{"formula": "monoclinic TiIn", "sg": "P2₁/m", "xc": "DFT (LDA)", "DOS within ~0.2 eV of EF [states/eV per atom]": 1.159}
{"formula": "tetragonal Ti₄TaAg₃Al₂", "sg": "P4mm", "xc": "DFT-PBEsol", "DOS within ~0.2 eV of EF [states/eV per atom]": 1.023, "G_Hill [GPa]": 54.31, "E_VRH [GPa]": 143.6, "C11 [GPa]": 190.7, "C12 [GPa]": 99.87, "C13 [GPa]": 110.8}
{"formula": "Pd2AgZn", "sg": "Fm-3m", "case": "at 8 GPa", "xc": "BEEF-vdW", "DOS within ~0.2 eV of EF [states/eV per atom]": 0.199, "average electron speed at the Fermi level [10⁵ m/s]": 9.082}
{"formula": "rhombohedral Mg₄LiAg₂", "sg": "R-3m", "case": "using the Mg₄PdAg₂ cell parameters", "xc": "rev-vdW-DF2", "DOS within ~0.2 eV of EF [states/eV per atom]": 0.366}